Calculated properties

Compound	Symmetry	System	Method	Result	expt.
TaNbS4	P-6m2	-	rVV10	lattice constant a 3.368 Å; lattice parameter c 12.08 Å; density 5.624 g/cc; mean distance to the closest neighbouring atom 2.502 Å; distance from tantalum to the closest atom in its first coordination shell 2.502 Å; d_max from Ta to its first coordination shell 2.502 Å	-
palladium monosilicide	Pm-3m	P = 1.5 GPa	PBEsol	lattice constant a 3.018 Å; density 8.126 g/cc; mean distance to the closest neighbouring atom 2.614 Å	PdSi (MnP type, Pnma) at ambient pressure: density 7.693 g/cm³ (X-ray density)
In5AlP6	Pm	(001) biaxial strain, ε = -1%	PBE	lattice constant a 7.127 Å; unit cell dimension b 4.117 Å; lattice parameter c 10.24 Å; density 4.349 g/cc; mean distance to the closest neighbouring atom 2.498 Å; distance from indium to the closest atom in its first coordination shell 2.535 Å	-
As2SeTe2	C2/m	-	PBE+D3(BJ)	lattice constant a 14.35 Å; unit cell dimension b 3.944 Å; lattice parameter c 9.067 Å; density 6.297 g/cc; mean distance to the closest neighbouring atom 2.622 Å; angle between the a and c axes of the conventional cell 95.75 °	-